{"formula": "Ti in place of one Mo atom 2.5 Å below the Mo(111) surface", "xc": "rev-vdW-DF2", "Ti height above the topmost atoms of the clean surface [Å]": -2.47, "displacement Δr of Ti from its nominal lattice site [Å]": 0.02, "nearest-neighbor Ti–Mo distance [Å]": 2.49, "net charge on titanium (Bader partitioning) [e]": 1.04, "max. host atom displacement [Å]": 0.01}
{"formula": "Ti_Si defect in the topmost plane of the Si-terminated (021) surface of ZrSi2", "case": "axes c < a < b", "xc": "rev-vdW-DF2", "remark": "magnetic, but relaxed without spin", "Ti height above the topmost atoms of the clean surface [Å]": 0.31, "displacement Δr of Ti from its nominal lattice site [Å]": 0.42, "nearest-neighbor Ti–Si distance [Å]": 2.52, "nearest-neighbor Ti–Zr distance [Å]": 2.91, "net charge on titanium (Bader partitioning) [e]": 0.45, "max. host atom displacement [Å]": 0.18}